Calculated properties

DFT (PBEsol) run on Zn2V3N in P4132, no. 213, (0 0 1) surface, 8.1 Å film finished: surface energy γ = 3.02 J/m2
HSE06 hybrid DFT run on SrCaAl2O5 in Cm finished: formation energy from the elements = -3.10 eV atom⁻¹
r2SCAN meta-GGA run on InAlLa4O in I4mm, no. 107 finished: formation energy from the elements = -1.16 eV atom⁻¹
mBJ run on AlYO3 in Imma, no. 74 finished: average electron effective mass = 0.89 m₀